First-principles data

Formula  Space group  Theory  Real permittivity ε′ at 633 nm  Optical dielectric constant (imaginary part, 633 nm)
Pt4GeSi3  Pm  r2SCAN  8.6  15